{"compound": "tetragonal Pb3AsClBr2", "space_group": "No. 123", "method": "r²SCAN", "Voigt-Reuss-Hill Poisson ratio ν_VRH": 0.298, "polycrystalline longitudinal sound velocity [km s⁻¹]": 3.072, "speed of sound (shear waves, polycrystal) [km s⁻¹]": 1.648, "elastic Debye temperature θD [K]": 171.3}
{"compound": "tetragonal Fe9PdPt2", "space_group": "No. 123", "system": "-1.5% [001] uniaxial strain", "method": "EAM (force field)", "strain energy per atom [meV atom⁻¹]": -0.020, "stress along the uniaxial loading direction (positive for tension) [GPa]": 0.121}
{"compound": "rhombohedral RhRbS2", "space_group": "No. 166", "method": "r²SCAN", "K0 [GPa]": 71}
{"compound": "rhombohedral Ta4Ge3P", "space_group": "No. 166", "method": "r2SCAN+SOC", "remark": "doubtful: it includes the strain energy of another functional's geometry", "ΔHf [eV/atom]": -0.1}
{"compound": "hexagonal NiTiGe", "space_group": "No. 189", "system": "-1.6% biaxial strain parallel to (10-10)", "method": "r²SCAN", "atomic volume [Å³ per atom]": 13}
{"compound": "tetragonal AgNi6Rh", "space_group": "No. 123", "method": "GGA-PBEsol", "atomic volume [Å³ per atom]": 12}
{"compound": "monoclinic Al4CdSbAs3Se", "space_group": "No. 6", "system": "+2.25% biaxial strain parallel to (100)", "method": "PBE0-1/3", "computed minimum vertical band gap [eV]": 2.588}
{"compound": "rhombohedral Co3RuWTi", "space_group": "No. 160", "method": "GGA-PBEsol", "remark": "doubtful", "maximum local spin moment [μB]": 0.078}
{"compound": "tetragonal AlSnMg6", "space_group": "No. 123", "system": "+1.5% biaxial strain parallel to (100)", "method": "HSE", "DOS near EF (about ±0.2 eV) [states/eV per atom]": 0.350}
{"compound": "tetragonal AlLiSe2", "space_group": "No. 122", "method": "GGA-PBEsol", "atomic volume [Å³ per atom]": 23}
{"compound": "tetragonal GePbC", "space_group": "No. 109", "method": "HSE", "ΔHf [eV/atom]": 1.0}
{"compound": "CuInGa4Se8", "space_group": "P-42m", "method": "PET-OMAD-S (machine-learned potential)", "Hill-averaged shear modulus GH [GPa]": 22.65, "isotropic Young's modulus in the Voigt–Reuss–Hill (VRH) scheme [GPa]": 57.18, "elastic stiffness constant C11 [GPa]": 61.36, "elastic stiffness constant C12 [GPa]": 38.81, "elastic stiffness constant C13 [GPa]": 27.07, "elastic stiffness constant C33 [GPa]": 55.38}